{"formula": "Cu2PbTe3", "sg": "No. 44", "case": "under 2 GPa pressure", "xc": "HSE06", "calculated band gap [eV]": 0.0}
{"formula": "Ru2O3", "sg": "C2/m", "xc": "PBEsol", "calculated band gap [eV]": 0.0}